We ran DD-RSH-CAM on Cu$_3$TaS$_3$Te [R3m, No. 160] (shear strain of +2.25% between the [0001] and [1-100] directions) and found that its computed band gap is 2.89 eV.
We ran r2SCAN meta-GGA on ZrCu2Ni2Ga [Imm2] (+0.5% biaxial strain in the (001) plane) and found that its average DOS within approximately ±0.2 eV of the Fermi level is 0.695 states/eV per atom, its total energy per atom referenced to zero strain is 0.382 meV/atom and its average in-plane stress (tensile positive) is 0.955 GPa.
We ran r2SCAN meta-GGA on Pt$_2$AgZn [P4/mmm, No. 123] and found that its E$_f$ is -0.34 eV per atom.
We ran PBEsol+D3(BJ) on Li$_2$HgBr$_4$ [I-42m, No. 121] (at a pressure of 0.5 GPa) (remark: without LO-TO splitting) and found that its highest phonon wavenumber at q = 0 (without LO–TO splitting) is 361 cm⁻¹.
We ran PET-OMAD-S (machine-learned potential) on Hf$_3$ZrH$_8$ [I4/mmm, No. 139] and found that its θ$_D$^el is 274.6 K.
We ran vdW-DF on Ga$_4$SiGe$_3$Te$_4$ [Cm, No. 8] and found that its mixing enthalpy with respect to R-3m GaGeTe and R-3m GaSiTe is 3.723 meV/atom.
When InGa$_2$Al$_3$As$_4$Sb$_2$ [Cm, No. 8] (uniaxially strained by -3% along [100]) is calculated with PET-OMAD-S (machine-learned potential) (remark: without LO-TO splitting), the highest phonon wavenumber at q = 0 (without LO–TO splitting) is 353 cm⁻¹.
When Cs$_2$AlH$_5$ [P4/mmm, No. 123] is calculated with GW (G₀W₀@r²SCAN), the computed lowest direct bandgap is 4.837 eV.
We ran rev-vdW-DF2 on Zr$_4$CdGa [I422, No. 97] (remark: doubtful: it includes the strain energy of another functional's geometry) and found that its E$_f$ is -0.19 eV per atom.
We ran DFT (PBEsol) on SrIn$_2$PbCl$_6$ [R3, No. 146] and found that its computed band gap is 3.12 eV.
We ran r²SCAN0 on AgIrS$_2$ [R-3m, No. 166] and found that its computed band gap is 2.73 eV.
When Ba8Cu3Au [C2/m] is calculated with r2SCAN meta-GGA, the ρ$_{calc}$ is 5.032 g/cm^3, the average nearest-neighbor distance ⟨d$_{NN}$⟩ is 3.387 Å, the cell length a is 11.37 Å, the b is 11.38 Å, the unit cell dimension c is 8.094 Å and the interaxial angle β in the conventional cell is 110.5 °.